Calculations on Rh5Sc4Ca [P4/mmm] with r²SCAN yield an E_form of -0.9 eV/atom.
With HSE06, we obtain for InBi3S6 [P21/m] a computed band gap of 1.9 eV.